We ran harmonic transition-state theory on rev-vdW-DF2 on the reaction Ru(PhEt)(chd)* + O* → Ru(cyclo[C(CHCH3)CHCHCHCHCH])(chd)* + OH* on Ru(10-11) (PhEt: ethylbenzene, chd: 1,3-cyclohexadiene) (remark: this method missed its lab check on barriers) and found that its base-10 logarithm of the per-site forward rate constant in s⁻¹ at 200 °C and unit coverages is -2.8, its base-10 logarithm of the per-site forward rate constant in s⁻¹ at 300 °C and unit coverages is 0.0, its base-10 logarithm of the per-site forward rate constant in s⁻¹ at 400 °C and unit coverages is 2.0 and its log10 of the reverse rate constant in s⁻¹ at 300 °C, per site at unit coverages is -25.4. We ran harmonic transition-state theory on r²SCAN+rVV10//rev-vdW-DF2 on the reaction CH2C* → CHC* + H* on Mo(321) (remark: the same calculation in rev-vdW-DF2 missed its lab check on barriers) and found that its log10 k_f(200 °C) in s⁻¹ is 9.2, its log10 k_f(300 °C) in s⁻¹ is 9.9, its log10 k_f(400 °C) in s⁻¹ is 10.4 and its log10 of the reverse rate constant in s⁻¹ at 300 °C, per site at unit coverages is 1.8. When CHC* → CH* + C* on Rh(111) is calculated with harmonic transition-state theory on optB88-vdW//rev-vdW-DF2 (remark: the same calculation in rev-vdW-DF2 missed its lab check on barriers), the log10 k_f(200 °C) in s⁻¹ is 3.7, the log10 k_f(300 °C) in s⁻¹ is 5.2, the log10 k_f(400 °C) in s⁻¹ is 6.3 and the log10 of the reverse rate constant in s⁻¹ at 300 °C, per site at unit coverages is 1.5.